Simulation summary

1. rocksalt magnesium oxide, Pt substitutional on Mg, charge +1, spin 1/2, about D4h symmetry, nucleus: Mg with 6 O at 2.07 to 2.18 Å, 4.24 Å from the atom with the most spin, mean of 4 alike: HSE06 ²⁵Mg quadrupolar coupling constant CQ 4.47 MHz, quadrupolar asymmetry parameter ηQ 0.07, spin density integrated over the atom's Voronoi cell 0.001 electrons